Simulation summary

Q: What does r2SCAN shifted to the HSE06 gap give for SrBa₂F₈ (space group #12)?
A: The ν_d is 9.9.

Task: estimate the r2SCAN shifted to the HSE06 gap result for CuRaO₂ (space group #63).
Answer: ν_d 7.4

Q: What does r2SCAN+rVV10 shifted to the HSE06 gap give for C24H20CdN10O6 (space group P-1)?
A: The ν_d is 7.1.

Task: estimate the r2SCAN+rVV10 shifted to the HSE06 gap result for C₁₄H₁₂F₃NO₄ (space group #2).
Answer: ν_d 9.3